DFT results

| crystal | theory | remark | result |
|---|---|---|---|
| WS2 monolayer supported on TiS2 | r2SCAN+rVV10 with HSE06 band edges | this method failed a lab check: a barrier's change between two contacts, against spectra | Schottky barrier to the conduction band 1.901 eV; Schottky barrier to the valence band 0.166 eV |
| Pm-3m LaMg(110) on R-3c LaAlO3(10-14) | r2SCAN+rVV10 | this method failed a lab check: work of separation | W_sep 2.38 J/m2 |
| tetragonal Pb2ZrTiO6 (110) [perovskite (100)]/hexagonal CuScO2 (11-20) | r2SCAN+rVV10 | - | W_sep 1.91 J/m2; shortest interatomic distance across the interface 2.22 Å; interface dipole Δ 0.15 eV |
| cubic LaTe (100)/cubic TiN (100) | r2SCAN+rVV10 | - | W_sep 0.82 J/m2; shortest interatomic distance across the interface 2.55 Å; work function difference (LaTe minus TiN) 0.16 eV |
| cubic GeTe (100)/tetragonal CaO2 (001) | r2SCAN+rVV10 | - | W_sep 0.38 J/m2; shortest interatomic distance across the interface 3.02 Å; interface dipole Δ 0.35 eV |
| orthorhombic CaSnO3 (010)/trigonal CaMg2Sb2 (0001) | r2SCAN+rVV10 | - | W_sep 2.01 J/m2; shortest interatomic distance across the interface 1.97 Å; interface dipole Δ 0.14 eV |
| trigonal ZrS2 (0001)/hexagonal CaAgP (10-10) interface | r2SCAN+rVV10 with HSE06 band edges | - | valence band offset Ev(ZrS2) − Ev(CaAgP) -1.36 eV; conduction band offset Ec(ZrS2) − Ec(CaAgP) 0.17 eV |
| Au2Ga on top of BeTe (110) | r2SCAN | - | interface energy E_int 0.46 J/m2 |
| film of a-SiO0.44N1.04 on 4H-SiC | dielectric-dependent PBE0 | a learned potential made the glass | theoretical electronic band gap of the insulating layer 5.788 eV |
| Pd (111)/TaN (10−10) (tungsten carbide type) | r2SCAN+rVV10 | - | vertical distance across the interface 1.98 Å |
| cubic Fe (110) on top of tetragonal CdSnAs2 (110) | r2SCAN+rVV10 with HSE06 band edges | this method failed a lab check: a barrier's change between two metals on one substrate | Schottky barrier to the conduction band -0.46 eV; Schottky barrier to the valence band 0.65 eV |
| Au (111)/thortveitite-type Y2Si2O7 (110) | r2SCAN+rVV10 | this method failed a lab check: a work of adhesion's change between two substrates | W_sep 0.69 J/m2; W_adh (upper limit 2 × metal surface energy) 0.69 J/m2; Young–Dupré contact angle 116 deg |
| orthorhombic HfGe2 (010)/SiC (110) [F-43m] | r2SCAN+rVV10 | - | shortest interatomic distance across the interface 2.05 Å; interface dipole Δ -0.41 eV |
| P63mc CdSe(10-10) on Fm-3m Na2Se(111) | r2SCAN+rVV10 | - | W_sep 0.42 J/m2; shortest interatomic distance across the interface 2.76 Å; interface dipole Δ 2.17 eV |
| Ca5Au3 on top of Si (110) | r2SCAN with HSE06 band edges | this method failed its lab check | Schottky barrier to the conduction band 0.61 eV; Schottky barrier to the valence band 0.51 eV |
| I-42d CuAlTe2(001) on P-4m2 CdZnTe2(001) [zincblende (100)] | r2SCAN+rVV10 with HSE06 band edges | not checked against measurements | valence band offset Ev(CuAlTe2) − Ev(CdZnTe2) 0.29 eV; conduction band offset Ec(CuAlTe2) − Ec(CdZnTe2) 0.87 eV |
| Bi (0001)/MoN-terminated δ-MoN-type MoN (11−20) | r2SCAN+rVV10 | - | W_sep 1.18 J/m2; vertical distance across the interface 2.44 Å |
| cubic LiGa (111)/cubic K2Te (111) | r2SCAN+rVV10 | this method failed a lab check: work of separation | W_sep 0.44 J/m2 |
| orthorhombic Rh2O3 (100)/rhombohedral Fe2O3 (01-12) interface | r2SCAN+rVV10 with HSE06 band edges | - | valence band offset Ev(Rh2O3) − Ev(Fe2O3) 0.45 eV; conduction band offset Ec(Rh2O3) − Ec(Fe2O3) -0.43 eV |
| I-42d CdGeAs2(110) on P-4m2 AlInP2(112) [zincblende (110)] | r2SCAN+rVV10 with HSE06 band edges | not checked against measurements | valence band offset Ev(CdGeAs2) − Ev(AlInP2) 0.73 eV; conduction band offset Ec(CdGeAs2) − Ec(AlInP2) -1.00 eV |
| P6/mmm LaGa2(10-12) on Pnnm RuAs2(101) | r2SCAN+rVV10 with HSE06 band edges | this method failed a lab check: a barrier's change between two metals on one substrate | Schottky barrier to the conduction band 0.24 eV; Schottky barrier to the valence band 0.75 eV |
| CoGa3 on top of 4H-SiC (000-1) | r2SCAN | - | interface energy E_int 1.71 J/m2 |
| P63/mmc Ti2AlN(0001) on Pnna BiTaO4(100) | r2SCAN+rVV10 | this method failed a lab check: work of separation | W_sep 4.39 J/m2 |
| I41/a AgTcO4(001) on P-3m1 Ge2Sb2Te5(0001) | r2SCAN+rVV10 with HSE06 band edges | - | valence band offset Ev(AgTcO4) − Ev(Ge2Sb2Te5) -2.25 eV; conduction band offset Ec(AgTcO4) − Ec(Ge2Sb2Te5) -0.07 eV |
| tetragonal AlInP2 (100) [zincblende (110)]/tetragonal AgInS2 (110) interface | r2SCAN+rVV10 | not checked against measurements | valence band offset Ev(AlInP2) − Ev(AgInS2) 0.20 eV; conduction band offset Ec(AlInP2) − Ec(AgInS2) 1.21 eV |
| crystalline V3MoC4/a-Al2O3 stack, with 2 O/nm² at the interface | r2SCAN | a learned potential made the glass; this method failed its lab check | Φm,eff 5.377 eV |
| tetragonal PdSe (100)/trigonal Te (10-10) interface | r2SCAN+rVV10 with HSE06 band edges | - | valence band offset Ev(PdSe) − Ev(Te) -0.68 eV; conduction band offset Ec(PdSe) − Ec(Te) -0.19 eV |
| PtSe2 monolayer supported on Td-WTe2 | r2SCAN+rVV10 with HSE06 band edges | this method failed a lab check: a barrier's change between two contacts, against spectra | Schottky barrier to the conduction band 0.758 eV; Schottky barrier to the valence band 0.984 eV |
| hexagonal Er (0001)/cubic Gd2O3 (110) | r2SCAN+rVV10 | this method failed a lab check: work of separation | W_sep 1.89 J/m2 |
| cubic MgO (100)/tetragonal HfSiO4 (110) | r2SCAN+rVV10 | - | W_sep 0.89 J/m2; shortest interatomic distance across the interface 2.08 Å; interface dipole Δ -1.29 eV |
| NiBi2 on InAlAs2(001) | r2SCAN with HSE06 band edges | this method failed its lab check | Schottky barrier to the conduction band 0.55 eV; Schottky barrier to the valence band 0.81 eV |
| WRh3 on top of Ge (111) | r2SCAN with HSE06 band edges | this method failed its lab check | Schottky barrier to the conduction band 0.70 eV; Schottky barrier to the valence band -0.05 eV |